{"compound": "a-GaZnO (Ga:Zn = 2:1)", "system": "Ga atom (bonded to 6 O; to 5 O without the defect; 3.81 Å from the defect) at an O vacancy holding one H (charge +1; as H on metal; the missing O was bonded to 2 Ga and 1 Zn; nearest metals Ga at 1.8 Å, Zn at 2.0 Å, Ga at 2.5 Å, Zn at 3.1 Å and Ga at 3.3 Å)", "method": "r²SCAN", "remark": "not checked against measurements; a learned potential made the glass; without the cell's charged background, about 0.2 eV higher per unit of positive charge; with the core hole its sign may differ", "initial-state Ga 1s core-level shift (CLS) from the mean Ga binding energy in the defect-free film [eV]": -0.02, "initial-state chemical shift of the Ga 1s XPS binding energy from the same atom's defect-free value [eV]": 0.07}
{"compound": "amorphous InGaZnO4 of low density (5.24 g/cm³)", "system": "Ga atom (neighbours O at 1.80, 1.83, 1.87 and 1.87 Å; nearest metal Zn at 2.84 Å), defect-free, quenched sample 3", "method": "r²SCAN", "remark": "not checked against measurements; a learned potential made the glass", "initial-state Ga 1s core-level shift (CLS) from the mean Ga binding energy in the defect-free film [eV]": -0.14}
{"compound": "a-In–Ga–Zn–O with cation ratio In:Ga:Zn = 1:3:2", "system": "Ga atom (neighbours O at 1.83, 1.84, 1.88 and 1.88 Å; nearest metal Zn at 2.85 Å), defect-free, quenched sample 1", "method": "r²SCAN", "remark": "not checked against measurements; a learned potential made the glass", "initial-state Ga 1s core-level shift (CLS) from the mean Ga binding energy in the defect-free film [eV]": 0.14}
{"compound": "non-crystalline Ga2O3", "system": "Ga atom (bonded to 5 O; 2.52 Å from the defect) at an O vacancy holding two H (charge +2; as one H on metal and a hydroxyl; the missing O was bonded to 3 Ga; nearest metals Ga at 1.8 Å, Ga at 1.9 Å, Ga at 2.2 Å, Ga at 2.8 Å and Ga at 2.9 Å)", "method": "r²SCAN", "remark": "not checked against measurements; a learned potential made the glass; without the cell's charged background, about 0.2 eV higher per unit of positive charge; with the core hole its sign may differ", "initial-state Ga 1s core-level shift (CLS) from the mean Ga binding energy in the defect-free film [eV]": -0.12, "initial-state chemical shift of the Ga 1s XPS binding energy from the same atom's defect-free value [eV]": -0.01}
{"compound": "a-In–Ga–Zn–O with cation ratio In:Ga:Zn = 3:1:1", "system": "Ga atom (bonded to 5 O; 3.61 Å from the defect) at an O vacancy holding one H (charge +1; as H on metal; the missing O was bonded to 3 In; nearest metals In at 2.1 Å, In at 2.1 Å, In at 2.1 Å, Ga at 3.5 Å and In at 3.8 Å)", "method": "r²SCAN", "remark": "not checked against measurements; a learned potential made the glass; without the cell's charged background, about 0.2 eV higher per unit of positive charge; with the core hole its sign may differ", "initial-state Ga 1s core-level shift (CLS) from the mean Ga binding energy in the defect-free film [eV]": 0.21, "initial-state chemical shift of the Ga 1s XPS binding energy from the same atom's defect-free value [eV]": -0.03}
{"compound": "a-In–Ga–Zn–O with cation ratio In:Ga:Zn = 2:1:1", "system": "Ga atom (bonded to 4 O; 3.49 Å from the defect) at an O vacancy holding two H (charge +2; as one H on metal and a hydroxyl; the missing O was bonded to 2 Ga and 1 Zn; nearest metals Ga at 1.8 Å, Ga at 1.9 Å, Zn at 2.1 Å, Ga at 2.5 Å and Ga at 3.7 Å)", "method": "r²SCAN", "remark": "not checked against measurements; a learned potential made the glass; without the cell's charged background, about 0.2 eV higher per unit of positive charge; with the core hole its sign may differ", "initial-state Ga 1s core-level shift (CLS) from the mean Ga binding energy in the defect-free film [eV]": 0.03, "initial-state chemical shift of the Ga 1s XPS binding energy from the same atom's defect-free value [eV]": 0.14}
{"compound": "a-In–Ga–Zn–O with cation ratio In:Ga:Zn = 2:3:1", "system": "Ga atom (bonded to 5 O; 2.46 Å from the defect) at interstitial H (charge -1; as a hydroxyl; nearest metals Ga at 2.3 Å, Ga at 2.4 Å, Ga at 2.5 Å, In at 2.5 Å and In at 2.8 Å)", "method": "r²SCAN", "remark": "not checked against measurements; a learned potential made the glass; it may ionize in a larger cell; metals trap two of the electrons, and in HSE06 such forms are almost never as stable as charge +1; without the cell's charged background, about 0.2 eV higher per unit of positive charge; with the core hole its sign may differ", "initial-state Ga 1s core-level shift (CLS) from the mean Ga binding energy in the defect-free film [eV]": 0.00, "initial-state chemical shift of the Ga 1s XPS binding energy from the same atom's defect-free value [eV]": 0.06}
{"compound": "amorphous Ga-Zn oxide (Ga:Zn = 1:2)", "system": "Ga atom (bonded to 5 O; 3.94 Å from the defect) at an O vacancy (charge +2; the missing O was bonded to 4 Zn; nearest metals Zn at 2.2 Å, Zn at 2.6 Å, Zn at 3.0 Å, Ga at 3.1 Å and Zn at 3.2 Å)", "method": "r²SCAN", "remark": "not checked against measurements; a learned potential made the glass; without the cell's charged background, about 0.2 eV higher per unit of positive charge; with the core hole its sign may differ", "initial-state Ga 1s core-level shift (CLS) from the mean Ga binding energy in the defect-free film [eV]": 0.12, "initial-state chemical shift of the Ga 1s XPS binding energy from the same atom's defect-free value [eV]": 0.35}